Simulation summary

According to r2SCAN+rVV10, MgAl3NOF12 (Pmm2) has a net magnetic moment μ of 0.0 μB/atom.